Relaxed structures from a DFT study of Pt(MeCp)Me3 adsorbed on chlorinated rutile TiO2(110), with 2.6 terminal Cl and 2.6 bridging Cl per nm²

They can include metastable forms and reference structures, such as a clean host or a free molecule. Learned potentials proposed many of the starting structures, and made any amorphous part.

A slab (C9Cl6H28O75PtTi36), relaxed in r2SCAN+rVV10 with the first 54 atoms held:
155
Lattice="10.9719 0 0 3.3121 10.4601 0 0 0 32" pbc="T T F"
H 0.694 0.504 5
H 3.074 2.247 5
H 5.455 3.991 5
H 7.835 5.734 5
H 10.216 7.477 5
H 12.597 9.221 5
H 6.2 1.511 5.433
O 2.484 1.582 5.391
O 4.865 3.325 5.391
H 8.581 3.255 5.433
H 10.962 4.998 5.433
O 7.245 5.068 5.391
H 2.371 6.741 5.433
O 9.626 6.812 5.391
H 4.751 8.485 5.433
O 12.007 8.555 5.391
H 7.132 10.228 5.433
O 3.415 10.299 5.391
O 6.676 0.872 6.001
O 9.057 2.615 6.001
O 11.438 4.358 6.001
O 2.846 6.102 6.001
O 5.227 7.845 6.001
O 7.608 9.588 6.001
Ti 0 0 7.27
Ti 5.486 0 7.27
O 9.032 0.152 7.27
O 4.321 1.591 7.27
Ti 2.381 1.743 7.27
Ti 7.867 1.743 7.27
O 11.413 1.895 7.27
O 6.701 3.335 7.27
Ti 4.761 3.487 7.27
Ti 10.247 3.487 7.27
O 2.821 3.639 7.27
O 9.082 5.078 7.27
Ti 1.656 5.23 7.27
Ti 7.142 5.23 7.27
O 5.202 5.382 7.27
O 11.463 6.821 7.27
Ti 4.037 6.973 7.27
Ti 9.523 6.973 7.27
O 7.583 7.125 7.27
O 2.871 8.565 7.27
Ti 6.417 8.717 7.27
Ti 11.903 8.717 7.27
O 9.963 8.869 7.27
O 5.252 10.308 7.27
O 6.676 0.872 8.538
O 9.057 2.615 8.538
O 11.438 4.358 8.538
O 2.846 6.102 8.538
O 5.227 7.845 8.538
O 7.608 9.588 8.538
O 2.413 1.744 9.298
O 4.76 3.456 9.292
O 7.164 5.221 9.271
O 9.557 6.979 9.292
O 11.907 8.706 9.288
O 3.333 10.456 9.274
Ti 5.908 4.312 10.438
Ti 13.095 9.566 10.398
O 8.627 0.712 10.537
Ti 1.282 0.918 10.48
O 10.997 2.454 10.536
Ti 9.073 2.622 10.546
O 7.136 2.753 10.538
O 2.416 4.203 10.541
O 9.506 4.492 10.538
O 4.8 5.946 10.524
Ti 8.376 6.129 10.457
O 11.894 6.246 10.534
O 7.183 7.689 10.53
O 3.299 7.991 10.528
Ti 7.613 9.589 10.52
O 5.688 9.732 10.534
Ti 6.693 0.856 10.569
O 4.763 1.011 10.565
Ti 11.462 4.35 10.588
Ti 2.856 6.097 10.551
Ti 5.234 7.834 10.637
O 9.566 9.44 10.55
Ti 3.593 2.617 10.729
Ti 10.7 7.807 10.657
O 2.376 1.72 11.845
O 4.797 3.498 11.832
O 7.168 5.208 11.756
O 9.533 6.962 11.826
O 11.937 8.712 11.848
O 3.309 10.449 11.781
O 11.464 4.367 12.502
O 2.844 6.106 12.493
O 5.225 7.847 12.53
O 7.613 9.581 12.497
O 6.71 0.879 12.577
O 9.064 2.597 12.564
Ti 7.157 5.223 13.518
Ti 3.324 10.454 13.548
Ti 7.894 1.753 13.678
Ti 11.908 8.706 13.736
O 11.399 1.866 13.834
O 6.739 3.346 13.832
O 9.078 5.076 13.809
O 5.257 5.392 13.765
Ti 3.943 6.9 13.793
O 7.57 7.09 13.764
Ti 6.47 8.746 13.787
O 5.216 10.275 13.82
O 9.054 0.16 13.874
O 4.331 1.603 13.867
O 2.846 3.597 13.858
Ti 10.402 3.584 13.851
O 11.459 6.854 13.909
O 2.896 8.585 13.857
O 9.991 8.871 13.858
Ti 8.687 10.399 13.875
Ti 2.378 1.73 14.026
Ti 4.788 3.514 14.004
Ti 1.701 5.227 13.954
Ti 9.506 6.958 13.999
O 11.474 4.373 15.035
O 2.896 6.076 15.008
O 7.585 9.56 14.985
Cl 5.314 7.765 15.634
Cl 6.632 0.85 15.654
Cl 9.075 2.711 15.65
H 11.068 9.069 16.041
Cl 2.246 1.598 16.247
Cl 4.882 3.713 16.224
Cl 9.275 6.923 16.228
C 12.082 8.817 16.339
H 9.778 0.369 16.445
C 13.094 9.78 16.704
H 11.877 6.666 16.962
C 12.444 7.584 16.997
C 3.098 9.129 17.48
H 4.16 6.212 17.714
C 2.694 7.756 17.669
H 4.007 9.576 17.855
H 7.476 0.975 18.436
C 3.455 6.701 18.391
H 9.491 8.757 18.735
Pt 12.055 9.172 18.686
H 2.786 5.93 18.774
H 4.023 7.119 19.224
C 8.075 0.57 19.254
H 8.939 1.213 19.427
C 10.28 8.457 19.427
H 10.336 7.368 19.471
H 7.467 0.527 20.157
H 10.062 8.851 20.419
C 12.727 8.974 20.61
H 13.728 9.406 20.653
H 12.765 7.911 20.851
H 12.079 9.487 21.319

A slab (C9Cl6H28O75PtTi36), relaxed in r2SCAN+rVV10 with the first 54 atoms held:
155
Lattice="10.9719 0 0 3.3121 10.4601 0 0 0 32" pbc="T T F"
H 0.694 0.504 5
H 3.074 2.247 5
H 5.455 3.991 5
H 7.835 5.734 5
H 10.216 7.477 5
H 12.597 9.221 5
H 6.2 1.511 5.433
O 2.484 1.582 5.391
O 4.865 3.325 5.391
H 8.581 3.255 5.433
H 10.962 4.998 5.433
O 7.245 5.068 5.391
H 2.371 6.741 5.433
O 9.626 6.812 5.391
H 4.751 8.485 5.433
O 12.007 8.555 5.391
H 7.132 10.228 5.433
O 3.415 10.299 5.391
O 6.676 0.872 6.001
O 9.057 2.615 6.001
O 11.438 4.358 6.001
O 2.846 6.102 6.001
O 5.227 7.845 6.001
O 7.608 9.588 6.001
Ti 0 0 7.27
Ti 5.486 0 7.27
O 9.032 0.152 7.27
O 4.321 1.591 7.27
Ti 2.381 1.743 7.27
Ti 7.867 1.743 7.27
O 11.413 1.895 7.27
O 6.701 3.335 7.27
Ti 4.761 3.487 7.27
Ti 10.247 3.487 7.27
O 2.821 3.639 7.27
O 9.082 5.078 7.27
Ti 1.656 5.23 7.27
Ti 7.142 5.23 7.27
O 5.202 5.382 7.27
O 11.463 6.821 7.27
Ti 4.037 6.973 7.27
Ti 9.523 6.973 7.27
O 7.583 7.125 7.27
O 2.871 8.565 7.27
Ti 6.417 8.717 7.27
Ti 11.903 8.717 7.27
O 9.963 8.869 7.27
O 5.252 10.308 7.27
O 6.676 0.872 8.538
O 9.057 2.615 8.538
O 11.438 4.358 8.538
O 2.846 6.102 8.538
O 5.227 7.845 8.538
O 7.608 9.588 8.538
O 2.42 1.743 9.296
O 4.765 3.455 9.294
O 7.165 5.216 9.274
O 9.556 6.973 9.293
O 11.907 8.699 9.286
O 3.337 10.453 9.268
Ti 5.912 4.308 10.443
Ti 13.103 9.565 10.382
O 8.628 0.708 10.531
Ti 1.292 0.919 10.48
O 10.999 2.451 10.529
O 7.138 2.749 10.546
O 2.418 4.2 10.536
O 9.505 4.488 10.542
O 4.802 5.944 10.52
Ti 2.859 6.094 10.547
Ti 8.372 6.118 10.468
O 11.895 6.245 10.539
O 7.184 7.687 10.525
O 3.3 7.99 10.536
O 9.566 9.436 10.548
Ti 7.614 9.586 10.529
O 5.689 9.729 10.539
Ti 6.697 0.85 10.57
O 4.766 1.008 10.573
Ti 9.075 2.616 10.551
Ti 11.465 4.344 10.588
Ti 5.241 7.828 10.643
Ti 10.688 7.792 10.643
Ti 3.598 2.617 10.729
O 2.381 1.72 11.839
O 4.801 3.498 11.837
O 7.165 5.216 11.768
O 9.527 6.958 11.825
O 11.925 8.72 11.84
O 14.281 10.456 11.764
O 11.465 4.354 12.498
O 2.859 6.084 12.488
O 5.247 7.828 12.535
O 7.614 9.562 12.508
O 6.718 0.865 12.583
O 9.069 2.586 12.566
Ti 7.16 5.218 13.535
Ti 3.334 10.444 13.527
Ti 7.894 1.746 13.689
Ti 11.904 8.716 13.691
O 11.415 1.861 13.817
O 6.752 3.339 13.841
O 9.081 5.061 13.822
O 5.262 5.389 13.793
Ti 3.948 6.893 13.782
O 7.574 7.078 13.826
O 2.908 8.578 13.788
Ti 6.483 8.728 13.815
O 5.225 10.272 13.811
O 9.069 0.141 13.868
O 4.34 1.594 13.869
O 2.857 3.593 13.865
Ti 10.403 3.569 13.852
Ti 1.702 5.219 13.944
O 11.469 6.843 13.869
O 9.995 8.854 13.861
Ti 8.694 10.392 13.883
Ti 2.376 1.716 14.038
Ti 4.786 3.499 14.01
Ti 9.535 6.943 14.02
O 11.48 4.365 15.029
O 2.875 6.095 15.003
O 7.59 9.554 15
Cl 6.656 0.82 15.651
Cl 9.125 2.635 15.653
Cl 5.222 7.829 15.665
H 12.707 7.907 15.805
Cl 2.242 1.598 16.249
Cl 4.892 3.683 16.23
Cl 9.409 6.899 16.247
H 11.263 8.953 16.204
H 12.915 9.656 16.213
C 12.324 8.756 16.381
H 11.864 5.296 17.299
H 3.517 5.921 17.41
C 12.367 5.775 18.128
H 3.67 9.681 18.095
H 9.873 0.233 18.216
C 2.791 6.112 18.184
Pt 12.562 8.104 18.338
H 11.006 10.271 18.299
H 10.035 8.788 18.427
C 13.689 9.812 18.612
C 10.935 9.296 18.779
H 9.723 5.696 18.867
C 11.754 6.157 19.345
C 3.034 6.713 19.44
C 10.334 5.938 19.735
H 13.865 9.95 19.679
H 3.982 7.098 19.783
H 10.886 9.434 19.86
H 9.912 6.82 20.219
C 12.769 6.778 20.157
H 10.261 5.107 20.442
H 12.632 7.151 21.161

A slab (C9Cl6H28O75PtTi36), relaxed in r2SCAN+rVV10 with the first 54 atoms held:
155
Lattice="10.9719 0 0 3.3121 10.4601 0 0 0 32" pbc="T T F"
H 0.694 0.504 5
H 3.074 2.247 5
H 5.455 3.991 5
H 7.835 5.734 5
H 10.216 7.477 5
H 12.597 9.221 5
H 6.2 1.511 5.433
O 2.484 1.582 5.391
O 4.865 3.325 5.391
H 8.581 3.255 5.433
H 10.962 4.998 5.433
O 7.245 5.068 5.391
H 2.371 6.741 5.433
O 9.626 6.812 5.391
H 4.751 8.485 5.433
O 12.007 8.555 5.391
H 7.132 10.228 5.433
O 3.415 10.299 5.391
O 6.676 0.872 6.001
O 9.057 2.615 6.001
O 11.438 4.358 6.001
O 2.846 6.102 6.001
O 5.227 7.845 6.001
O 7.608 9.588 6.001
Ti 0 0 7.27
Ti 5.486 0 7.27
O 9.032 0.152 7.27
O 4.321 1.591 7.27
Ti 2.381 1.743 7.27
Ti 7.867 1.743 7.27
O 11.413 1.895 7.27
O 6.701 3.335 7.27
Ti 4.761 3.487 7.27
Ti 10.247 3.487 7.27
O 2.821 3.639 7.27
O 9.082 5.078 7.27
Ti 1.656 5.23 7.27
Ti 7.142 5.23 7.27
O 5.202 5.382 7.27
O 11.463 6.821 7.27
Ti 4.037 6.973 7.27
Ti 9.523 6.973 7.27
O 7.583 7.125 7.27
O 2.871 8.565 7.27
Ti 6.417 8.717 7.27
Ti 11.903 8.717 7.27
O 9.963 8.869 7.27
O 5.252 10.308 7.27
O 6.676 0.872 8.538
O 9.057 2.615 8.538
O 11.438 4.358 8.538
O 2.846 6.102 8.538
O 5.227 7.845 8.538
O 7.608 9.588 8.538
O 2.418 1.744 9.298
O 4.763 3.456 9.294
O 7.165 5.218 9.275
O 9.553 6.974 9.292
O 11.907 8.701 9.284
O 3.337 10.457 9.269
Ti 5.909 4.308 10.445
Ti 13.104 9.569 10.378
O 8.628 0.709 10.532
Ti 1.292 0.923 10.485
O 10.999 2.453 10.535
Ti 9.073 2.621 10.549
O 7.138 2.751 10.543
O 2.417 4.202 10.541
O 9.505 4.489 10.541
O 4.801 5.946 10.524
Ti 8.365 6.119 10.47
O 11.895 6.247 10.537
O 7.183 7.687 10.528
O 3.298 7.991 10.534
O 9.566 9.437 10.548
Ti 7.611 9.589 10.526
O 5.688 9.731 10.537
Ti 6.697 0.85 10.569
O 4.765 1.009 10.57
Ti 11.464 4.346 10.595
Ti 2.858 6.094 10.553
Ti 5.237 7.831 10.646
Ti 10.683 7.789 10.632
Ti 3.599 2.618 10.731
O 2.381 1.721 11.842
O 4.801 3.499 11.836
O 7.166 5.215 11.768
O 9.532 6.958 11.823
O 11.927 8.719 11.833
O 3.311 10.45 11.768
O 11.466 4.363 12.504
O 2.853 6.093 12.496
O 5.238 7.837 12.537
O 7.609 9.569 12.504
O 6.715 0.873 12.579
O 9.065 2.593 12.564
Ti 7.16 5.222 13.536
Ti 3.332 10.45 13.533
Ti 7.893 1.755 13.685
Ti 11.902 8.725 13.67
O 11.412 1.863 13.819
O 6.749 3.343 13.847
O 9.079 5.066 13.823
O 5.261 5.392 13.79
Ti 3.943 6.897 13.793
O 7.575 7.082 13.815
O 2.892 8.583 13.822
Ti 6.478 8.733 13.815
O 9.991 8.862 13.846
O 5.222 10.273 13.814
O 9.064 0.149 13.858
O 4.339 1.599 13.87
O 2.853 3.597 13.871
Ti 10.402 3.578 13.856
O 11.473 6.857 13.888
Ti 8.688 10.398 13.87
Ti 2.376 1.723 14.039
Ti 4.783 3.51 14.025
Ti 1.698 5.23 13.965
Ti 9.534 6.952 14.016
O 11.473 4.368 15.036
O 2.883 6.095 15.015
O 7.592 9.557 14.996
Cl 6.656 0.815 15.645
Cl 9.12 2.635 15.652
Cl 5.246 7.817 15.66
H 11.359 8.98 16.014
H 12.842 7.93 16.119
Cl 2.248 1.587 16.249
Cl 4.885 3.695 16.238
Cl 9.403 6.911 16.238
H 12.982 9.716 16.265
C 12.355 8.844 16.461
H 2.348 6.517 17.725
H 11.579 6.204 17.885
H 3.605 8.337 17.935
H 9.055 9.381 17.968
C 12.438 6.704 18.337
H 7.387 1.023 18.438
H 3.312 10.015 18.436
Pt 12.007 8.716 18.499
C 3.076 8.97 18.644
C 9.79 9.45 18.757
C 7.354 0.104 19
H 8.713 6.936 19.017
H 12.613 6.312 19.34
C 10.037 8.456 19.734
H 3.391 8.715 19.657
C 9.317 7.162 19.895
H 10.012 6.336 20.054
C 11.457 10.247 20.128
H 8.916 0.41 20.554
C 11.103 8.935 20.573
H 8.652 7.206 20.761
H 11.506 8.422 21.433

A slab (C9Cl6H28O75PtTi36), relaxed in r2SCAN+rVV10 with the first 54 atoms held:
155
Lattice="10.9719 0 0 3.3121 10.4601 0 0 0 32" pbc="T T F"
H 0.694 0.504 5
H 3.074 2.247 5
H 5.455 3.991 5
H 7.835 5.734 5
H 10.216 7.477 5
H 12.597 9.221 5
H 6.2 1.511 5.433
O 2.484 1.582 5.391
O 4.865 3.325 5.391
H 8.581 3.255 5.433
H 10.962 4.998 5.433
O 7.245 5.068 5.391
H 2.371 6.741 5.433
O 9.626 6.812 5.391
H 4.751 8.485 5.433
O 12.007 8.555 5.391
H 7.132 10.228 5.433
O 3.415 10.299 5.391
O 6.676 0.872 6.001
O 9.057 2.615 6.001
O 11.438 4.358 6.001
O 2.846 6.102 6.001
O 5.227 7.845 6.001
O 7.608 9.588 6.001
Ti 0 0 7.27
Ti 5.486 0 7.27
O 9.032 0.152 7.27
O 4.321 1.591 7.27
Ti 2.381 1.743 7.27
Ti 7.867 1.743 7.27
O 11.413 1.895 7.27
O 6.701 3.335 7.27
Ti 4.761 3.487 7.27
Ti 10.247 3.487 7.27
O 2.821 3.639 7.27
O 9.082 5.078 7.27
Ti 1.656 5.23 7.27
Ti 7.142 5.23 7.27
O 5.202 5.382 7.27
O 11.463 6.821 7.27
Ti 4.037 6.973 7.27
Ti 9.523 6.973 7.27
O 7.583 7.125 7.27
O 2.871 8.565 7.27
Ti 6.417 8.717 7.27
Ti 11.903 8.717 7.27
O 9.963 8.869 7.27
O 5.252 10.308 7.27
O 6.676 0.872 8.538
O 9.057 2.615 8.538
O 11.438 4.358 8.538
O 2.846 6.102 8.538
O 5.227 7.845 8.538
O 7.608 9.588 8.538
O 2.412 1.743 9.299
O 4.76 3.456 9.291
O 7.165 5.222 9.271
O 9.556 6.978 9.292
O 11.907 8.707 9.289
O 3.334 10.457 9.275
Ti 5.907 4.313 10.44
Ti 13.099 9.57 10.395
O 8.626 0.711 10.536
Ti 1.283 0.919 10.483
O 10.997 2.453 10.536
Ti 9.072 2.623 10.549
O 7.136 2.752 10.539
O 2.416 4.203 10.541
O 9.504 4.491 10.538
O 4.8 5.947 10.524
Ti 8.371 6.127 10.462
O 11.893 6.247 10.532
O 7.183 7.69 10.53
O 3.299 7.993 10.527
Ti 7.613 9.59 10.524
O 5.688 9.733 10.535
Ti 6.695 0.856 10.569
O 4.763 1.011 10.567
Ti 11.463 4.349 10.586
Ti 2.857 6.099 10.551
Ti 5.235 7.835 10.641
Ti 10.694 7.801 10.645
O 9.566 9.44 10.55
Ti 3.595 2.62 10.726
O 2.378 1.72 11.844
O 4.8 3.498 11.829
O 7.168 5.21 11.757
O 9.533 6.964 11.825
O 11.935 8.713 11.846
O 3.307 10.448 11.785
O 11.462 4.367 12.497
O 2.843 6.111 12.489
O 5.225 7.85 12.532
O 7.611 9.58 12.502
O 6.713 0.876 12.579
O 9.064 2.592 12.565
Ti 7.159 5.225 13.522
Ti 3.325 10.457 13.555
Ti 7.892 1.752 13.684
Ti 11.911 8.709 13.711
O 11.4 1.868 13.828
O 6.742 3.347 13.833
O 2.852 3.602 13.844
O 9.079 5.077 13.806
O 5.258 5.395 13.764
Ti 3.942 6.9 13.796
O 7.568 7.09 13.775
Ti 6.47 8.744 13.797
O 5.216 10.278 13.829
O 9.056 0.153 13.891
O 4.336 1.605 13.866
Ti 10.4 3.585 13.851
Ti 1.702 5.225 13.944
O 11.46 6.854 13.905
O 2.891 8.586 13.861
O 9.992 8.87 13.862
Ti 8.687 10.401 13.88
Ti 2.38 1.735 14.014
Ti 4.79 3.516 14.01
Ti 9.514 6.961 14
O 11.477 4.374 15.029
O 2.893 6.072 15.002
O 7.583 9.562 14.992
Cl 5.285 7.771 15.643
Cl 6.64 0.844 15.656
Cl 9.081 2.709 15.65
H 11.123 9.023 16.029
Cl 2.259 1.651 16.232
Cl 4.886 3.724 16.223
Cl 9.292 6.918 16.227
C 12.113 8.797 16.415
H 9.718 0.384 16.68
H 11.97 6.611 16.874
C 13.062 9.784 16.889
C 12.496 7.545 16.992
C 3.05 9.135 17.696
C 2.693 7.742 17.758
H 5.124 9.626 17.799
H 3.253 6.973 18.268
C 4.213 9.756 18.387
H 0.751 0.366 18.528
H 9.633 10.197 18.533
H 7.637 0.924 18.743
Pt 11.917 8.955 18.762
H 9.829 7.414 18.965
C 10.535 10.439 19.098
H 4.377 9.293 19.361
C 10.57 7.723 19.703
H 11.102 6.849 20.08
H 6.971 0.07 20.154
H 10.069 8.227 20.528
C 12.608 9.4 20.638
H 13.074 10.387 20.605
H 13.349 8.644 20.902
H 11.811 9.399 21.379
